DFT results

Task: estimate the an NMR calculation (GIPAW in PBEsol, calibrated on measured shifts) result for Sr2P2S6 (P21/c) (element: P).
Answer: site-averaged ³¹P isotropic chemical shift δ_iso 109 ppm